Calculated properties

reaction Rh(EtCp)(cod)* → Rh(cyclo[C(CHCH3)CHCHCHCH])(cod)* + H* on Rh(211) precovered with 11.2 H per nm², 1.78 nm² cell, cod: 1,5-cyclooctadiene; rev-vdW-DF2 (remark: this method missed its lab check on clean surfaces' barriers); transition-state level on the energy profile, with the gas-phase reactant as zero: -1.65 eV; difference in gas-referenced transition-state energy between the covered and clean surfaces (covered − clean): 1.09 eV
reaction SiH3CH3* → SiH2CH3* + H* on Ru/Si-terminated CsCl-type RuSi(110) precovered with 13.4 O per nm², slab area 0.97 × 10⁻¹⁴ cm² per cell; optB88-vdW//rev-vdW-DF2 (remark: the same calculation in rev-vdW-DF2 missed its lab check on clean surfaces' barriers; the layer has a lower arrangement that the search missed; the surface itself rearranges; counts from the reactant's rearranged layer; the top may be too high, as its layer is in a higher form than the reactant's; may include a further rebuilding of the surface; the barrier may be too low, as DFT didn't follow the whole path); transition-state level on the energy profile, with the gas-phase reactant as zero: 1.02 eV
the reaction MoH2Cp2* → MoH2(cyclo[CCHCHCHCH])(Cp)* + H* on Mo(321) precovered with 10.8 H per nm², 1.67 nm² cell; rev-vdW-DF2 (remark: this method missed its lab check on clean surfaces' barriers); transition-state level on the energy profile, with the gas-phase reactant as zero: -2.77 eV; difference in gas-referenced transition-state energy between the covered and clean surfaces (covered − clean): 1.40 eV
the reaction HCOOH* → HCOO* + H* on Ir(211) precovered with 1.6 hfac per nm², 1.82 nm² cell, hfac: hexafluoroacetylacetonate; optB88-vdW//rev-vdW-DF2 (remark: the same calculation in rev-vdW-DF2 missed its lab check on clean surfaces' barriers; any barrier to entering the layer is left out); transition-state level on the energy profile, with the gas-phase reactant as zero: -1.05 eV
CH3CH2I* → CH3CHI* + H* on Ru(0001) precovered with 4.9 I/nm², slab area 1.02 × 10⁻¹⁴ cm² per cell; optB88-vdW//rev-vdW-DF2 (remark: the same calculation in rev-vdW-DF2 missed its lab check on clean surfaces' barriers; any barrier to entering the layer is left out); transition-state level on the energy profile, with the gas-phase reactant as zero: 0.39 eV
H loss from SiH2Cl2* to give SiHCl2* and H* on the Si-terminated (112) facet of tetragonal-phase WSi2 already carrying 14.5 O adatoms per nm², slab area 1.24 × 10⁻¹⁴ cm² per cell; RPBE//rev-vdW-DF2 (remark: the layer has a lower arrangement that the search missed; the barrier may be too high, as the path starts above the reactants' lowest state; the surface itself rearranges; the layer rearranges into a higher form than its reference, and a lower one may exist; may include a further rebuilding of the surface); transition-state level on the energy profile, with the gas-phase reactant as zero: 3.15 eV; difference in gas-referenced transition-state energy between the covered and clean surfaces (covered − clean): 2.66 eV
surface reaction Co(CO)3(NO)(ads) → Co(CO)3(ads) + NO(ads) on Co/Si-terminated CoSi(100) with preadsorbed Si at a coverage of 13.7 nm⁻², slab area 1.17 × 10⁻¹⁴ cm² per cell; RPBE//rev-vdW-DF2 (remark: the surface itself rearranges); transition-state level on the energy profile, with the gas-phase reactant as zero: -0.12 eV
Cl loss from Si2Cl6* to give SiCl2SiCl3* and Cl* on the Si-terminated (10-12) facet of NbSi2 already carrying 5.2 Br adatoms per nm², slab area 1.53 × 10⁻¹⁴ cm² per cell; r2SCAN+rVV10//rev-vdW-DF2 (remark: the same calculation in rev-vdW-DF2 missed its lab check on clean surfaces' barriers; DFT didn't follow the whole path); transition-state level on the energy profile, with the gas-phase reactant as zero: 0.51 eV